Task: estimate the PBEsol+D3 result for Ca2LaAuSe4 (space group Cmmm) (remark: doubtful: it includes the strain energy of another functional's geometry).
Answer: formation energy from the elements -1.57 eV/atom

Q: What does PBEsol give for Sr3MnO (space group Pm-3m, #221)?
A: The maximum local spin moment is 4.037 μ_B, the ν_VRH is 0.235, the longitudinal sound speed in the polycrystalline material is 4.133 km/s, the transverse sound velocity v_t of the polycrystalline aggregate is 2.431 km/s and the elastic Debye temperature θ_D is 266.9 K.